Computed values

compound, case, theory, remark, d_Ni-H [Å], minimum Ni–Si bond length [Å], max. Ni-Si bond distance [Å], Ni–Si(ads) bond length [Å]
"clean (010) face of orthorhombic NiSi (Pnma, shortest axis b)", "surface Ni atom (bonded to H and 5 Si, and to Si of the adsorbate; 0.2 Å above the adsorbate-free surface's top heavy atom) beside intact adsorbed SiH3(NiPr2), surface coverage 0.89 nm⁻²", r2SCAN+rVV10, "the thin slab distorts; the surface is metastable, as it has a lower form", 1.60, 2.37, 2.60, 2.30